Computed values

r²SCAN+rVV10 gives Pb4InTe5 (#12) a volume of 33 Å³/atom.

r²SCAN predicts that the (010) surface of Sm3Cu2Ga3 (#63) (remark: on (010), C next to Sm, H to Cu and Sm) has a barrier to splitting gaseous CH4 in r2SCAN of 0.748 eV, a barrier to splitting adsorbed CH4 in r2SCAN of 0.94 eV, a transition-state energy for splitting CH4 in r2SCAN of 0.75 eV and an energy of CH4's fragments side by side in r2SCAN of 0.17 eV.

r²SCAN gives ordered Mg0.5Hg0.5SiP2 (#82) a density of 4.01 g/cm³, an energy above competing phases of -5 meV/atom and a cohesive energy of 3.46 eV/atom.

HSE predicts that Ca2AlO3Br (#129) has a formation energy of -2.9 eV/atom.

r²SCAN predicts that the (311) surface of Sc2OsRh (#225) has a surface energy of 2.3 J/m2.

r²SCAN gives the (110) surface of La2Ir2Si (#15) a surface energy of 1.1 J/m2.

r²SCAN gives Bi6OsO12 (R-3) a shear modulus of 27 GPa and a Young's modulus of 72 GPa.

r²SCAN+rVV10 predicts that Cs8K8Pb15AuCl48 (#1) has a density of 4.06 g/cm³, an energy above competing phases of 43 meV/atom and a cohesive energy of 3.34 eV/atom.

r²SCAN predicts that the (001) surface of Sc4TiN4 (#87) has a work function of 2.8 eV.

the study of a defect (r²SCAN+rVV10, along one configuration coordinate) predicts that Bi on Se's site in Cd4Se3S (Pmn21) has a width of the defect's emission band at half its height, at 300 K of 0.30 eV and a defect's Huang-Rhys factor of 19.0.

r²SCAN predicts that AgVN2 (I-42d) has a shear modulus of 37 GPa and a Young's modulus of 103 GPa.

r²SCAN+rVV10 gives Hf6CO (#163) a bulk modulus of 155 GPa.

HSE gives LaWN3 (#161) (remark: without LO-TO splitting) a highest zone-center phonon frequency of 1014 cm-1.

HSE gives MnAs2O6 (#162) a calculated band gap of 3.9 eV.

r²SCAN gives NaTbSe2 (#141) a density-of-states mass of the electrons of 0.47 mₑ, a density-of-states mass of the holes of 0.87 mₑ, an electrons' least distance to the next band, among the states near their edge of 0.83 eV, an electron mass in the lightest direction of 0.27 mₑ, an electron mass in the heaviest direction of 1.53 mₑ and a distance from the electrons' edge to the other spin's of 0.00 eV.

r²SCAN gives the (031) surface of Li5GaGe2O8 (P21) (remark: may be polar) a surface energy of 1.1 J/m2.

r²SCAN gives Sr16V12O39 (#1) a volume of 12 Å³/atom.

r²SCAN gives tetragonal Heusler Rh2FeSn a net magnetic moment of 1.0 μB/atom. Experiment gives it a saturation moment per atom of 0.925 μB (tetragonally distorted Heusler, 4.2 K).

r²SCAN+U predicts that mullite-type Bi2Fe4O9 has a shear modulus of 45 GPa and a Young's modulus of 116 GPa.

r²SCAN (on a learned potential's structures, which DFT didn't relax again where its forces were small, with any size correction from that potential's own relaxations) predicts that Ca2GeO4 (#62) has a migration barrier for interstitial H along the easiest path of 0.39 eV.

RPBE predicts that HfNb2Mo (#71) has an adsorption energy of H by RPBE of -0.95 eV.

RPBE predicts that the (110) surface of Ni2Ir (#71) (slab: large) has an adsorption energy of H by RPBE of -0.43 eV, an adsorption energy of S by RPBE of -1.67 eV and an adsorption energy of H less that of S by RPBE of 1.24 eV.

r²SCAN predicts that the (001) surface of stannite Cu2CdSnSe4 (slab: large) has an adsorption energy of OH by r2SCAN of 1.22 eV, an adsorption energy of OOH by r2SCAN of 4.66 eV and an adsorption energy of OH less that of OOH by r2SCAN of -3.441 eV.

r²SCAN+rVV10 gives the (11-20) surface of ordered Hg0.5Zn0.5S (#160) an ionization energy of 5.9 eV.

HSE gives Sr2Bi2Te5 (#164) a calculated least direct gap of 1.00 eV.

GGA-PBEsol gives the (102) surface of NbCoB2 (#62) (no spin) a surface energy of 3.6 J/m2.

r²SCAN gives the (1-10) surface of La8YSc7O24 (#2) a surface energy of 1.2 J/m2.

r²SCAN+rVV10 gives the (101) surface of Zr2Pd (I4/mcm) a surface energy of 2.0 J/m2.

r²SCAN+rVV10 predicts that the (102) surface of Dy2SbSe (#59) has a surface energy of 0.7 J/m2.

r²SCAN gives Y3GeS2 (#71) a bulk modulus of 85 GPa.

r²SCAN gives NaHf4N5 (#71) a density of 11.45 g/cm³, an energy above competing phases of 33 meV/atom, a cohesive energy of 6.78 eV/atom and a states at Fermi level of 0.16 per eV per atom.

r²SCANh predicts that ordered AgGa0.875Al0.125O2 (#1) has a formation energy of -1.5 eV/atom.